According to MACE-MPA-0 (machine-learned potential), PbSiAs2 [R3m] (remark: doubtful: it includes the strain energy of another functional's geometry) has a formation energy per atom of 0.1 eV per atom.
According to PET-MAD-S 1.6 (machine-learned potential), ZrTaTi2Si4 [Pmm2] has a formation energy per atom of -0.5 eV per atom.
At the PBEsol level, Ge4SSe2Te [C2/m] shows a formation energy per atom of -0.2 eV per atom.
According to RPBE, Ta4AlTe8 [F-43m] (remark: doubtful: it includes the strain energy of another functional's geometry) has a formation energy per atom of -0.3 eV per atom.
According to WC, PbCdSeTe [R3m] (remark: doubtful: it includes the strain energy of another functional's geometry) has a formation energy per atom of -0.4 eV per atom.
According to MACE-MPA-0 (machine-learned potential), Au2Ni3Sn2 [Cm] has a formation energy per atom of -0.1 eV per atom.
At the PET-OMat-S (machine-learned potential) level, an atomically thin sheet of Mo2ReS5Se shows a formation energy per atom of -0.7 eV per atom.
At the PW91 level, Hg5ZnSSe5 [Pm] (remark: doubtful: it includes the strain energy of another functional's geometry) shows a formation energy per atom of -0.3 eV per atom.
At the r²SCAN+rVV10 level, HfPtS2Se2 [C2/m] (remark: doubtful: it includes the strain energy of another functional's geometry) shows a formation energy per atom of -1.0 eV per atom.
At the PBE level, Pb5STe4 [I4/mmm] shows a formation energy per atom of -0.4 eV per atom.
According to LDA, In3NP2 [P3m1] has a formation energy per atom of -0.1 eV per atom.
At the PBE level, KNaTa2S6 [P4/mmm] (remark: doubtful: it includes the strain energy of another functional's geometry) shows a formation energy per atom of -0.9 eV per atom.
At the PBE+D3(BJ) level, Al6C3N2 [R-3m] (remark: doubtful: it includes the strain energy of another functional's geometry) shows a formation energy per atom of -0.5 eV per atom.
According to PBE+D3(BJ)-ATM, Mg14MoGa [Amm2] (remark: doubtful: it includes the strain energy of another functional's geometry) has a formation energy per atom of 0.1 eV per atom.
At the PET-MAD-S 1.6 (machine-learned potential) level, Y3AlN4 [I4/mmm] (Immm-ordered, unlike-pair fraction 50%) shows a formation energy per atom of -1.6 eV per atom.
At the PBEsol level, CuZn6O7 [R3m] shows a formation energy per atom of -1.3 eV per atom.